r²SCAN-D4//ωB97X-D3(BJ) gives the gas-phase dissociation TaCl4(OPh) → TaCl3(OPh) + Cl (remark: not checked against measurements) a bond dissociation energy at 0 K of 4.03 eV.
ωB97M-V//ωB97X-D3(BJ) predicts that the gas-phase dissociation MoCl2(OEt) → MoCl2 + OEt (remark: not checked against measurements; a structure keeps a stray imaginary mode) has a bond dissociation energy at 0 K of 3.81 eV.
B2GP-PLYP-D3(BJ)//ωB97X-D3(BJ) predicts that the gas-phase dissociation BCl(AsH3) → B(AsH3) + Cl (remark: not checked against measurements; the neutral has a lower form) has a bond dissociation energy at 0 K of 4.97 eV.
B2GP-PLYP-D3(BJ)//ωB97X-D3(BJ) gives cleavage of the SiH2F–Br bond in gas-phase SiH2FBr (remark: not checked against measurements) a bond dissociation energy at 0 K of 4.08 eV.
CCSD(T)//ωB97X-D3(BJ) predicts that the gas-phase dissociation YMe → Y + CH3 (remark: not checked against measurements; an atom's spin-orbit lowering may be too small) has a bond dissociation energy at 0 K of 2.88 eV.
B2GP-PLYP-D3(BJ)//ωB97X-D3(BJ) gives the reaction AlCl(SH)(g) → AlCl(g) + SH(g) (remark: not checked against measurements) a bond dissociation energy at 0 K of 2.01 eV.
ωB97M-V//ωB97X-D3(BJ) predicts that the gas-phase dissociation Zr(NH2)(NMe2)2 → Zr(NH2)(NMe2) + NMe2 (remark: not checked against measurements; a ground state's spin is unsure; spin-contaminated) has a bond dissociation energy at 0 K of 3.93 eV.
PBE0-D3(BJ)//ωB97X-D3(BJ) gives the gas-phase dissociation SiMe2F → SiMeF + CH3 (remark: not checked against measurements) a bond dissociation energy at 0 K of 2.50 eV.
B2GP-PLYP-D3(BJ)//ωB97X-D3(BJ) gives cleavage of the LaClI–Cl bond in gas-phase LaCl2I (remark: not checked against measurements) a bond dissociation energy at 0 K of 5.17 eV.
r²SCAN-D4//ωB97X-D3(BJ) predicts that the gas-phase dissociation Sn(acac) → Sn + acac (acac: acetylacetonato) (remark: not checked against measurements; an atom's spin-orbit lowering may be too small) has a bond dissociation energy at 0 K of 3.61 eV.
CCSD(T)//ωB97X-D3(BJ) gives cleavage of the SnCl(AsH3)–Cl bond in gas-phase SnCl2(AsH3) (remark: not checked against measurements) a bond dissociation energy at 0 K of 3.95 eV.
r²SCAN-D4//ωB97X-D3(BJ) gives cleavage of the Fe(CO)2–Cl bond in gas-phase FeCl(CO)2 (remark: not checked against measurements; the double hybrid and the other functionals disagree; a ground state's spin is unsure) a bond dissociation energy at 0 K of 4.38 eV.
r²SCAN-D4//ωB97X-D3(BJ) gives the reaction AlH(SH)(g) → AlH(g) + SH(g) (remark: not checked against measurements) a bond dissociation energy at 0 K of 2.93 eV.
ωB97M-V//ωB97X-D3(BJ) gives the gas-phase dissociation SiMe(OH) → SiMe + OH (remark: not checked against measurements) a bond dissociation energy at 0 K of 5.30 eV.
r²SCAN-D4//ωB97X-D3(BJ) predicts that the gas-phase dissociation Ph → C6H4 (SMILES c1ccccc#1) + H (parent molecule: phenyl radical) (remark: not checked against measurements) has a bond dissociation energy at 0 K of 3.79 eV.
B2GP-PLYP-D3(BJ)//ωB97X-D3(BJ) gives cleavage of the GeCl(C2H4)–Cl bond in gas-phase GeCl2(C2H4) (remark: not checked against measurements) a bond dissociation energy at 0 K of 3.65 eV.
B2GP-PLYP-D3(BJ)//ωB97X-D3(BJ) predicts that the gas-phase dissociation Hf(OH)3 → Hf(OH)2 + OH (remark: not checked against measurements) has a bond dissociation energy at 0 K of 5.46 eV.
B2GP-PLYP-D3(BJ)//ωB97X-D3(BJ) predicts that cleavage of the MoF(OH)–F bond in gas-phase MoF2(OH) (remark: not checked against measurements) has a bond dissociation energy at 0 K of 5.49 eV.
CCSD(T)//ωB97X-D3(BJ) predicts that the gas-phase dissociation ZrCpH2 → ZrCpH + H (remark: not checked against measurements) has a bond dissociation energy at 0 K of 2.98 eV.
ωB97M-V//ωB97X-D3(BJ) gives the gas-phase dissociation HtBu-amd → tBu-amd + H (parent molecule: N,N'-di-tert-butylacetamidine) (remark: not checked against measurements) a bond dissociation energy at 0 K of 4.18 eV.
CCSD(T)//ωB97X-D3(BJ) gives cleavage of the SiH2Cl–Br bond in gas-phase SiH2ClBr (remark: not checked against measurements) a bond dissociation energy at 0 K of 3.96 eV.
PBE0-D3(BJ)//ωB97X-D3(BJ) predicts that the gas-phase dissociation SiFCl2I → SiCl2I + F (remark: not checked against measurements) has a bond dissociation energy at 0 K of 6.17 eV.
r²SCAN-D4//ωB97X-D3(BJ) predicts that cleavage of the CFCl2–H bond in gas-phase CHFCl2 (remark: not checked against measurements) has a bond dissociation energy at 0 K of 3.87 eV.
PBE0-D3(BJ)//ωB97X-D3(BJ) gives cleavage of the MoF4(NH2)–F bond in gas-phase MoF5(NH2) (remark: not checked against measurements) a bond dissociation energy at 0 K of 3.10 eV.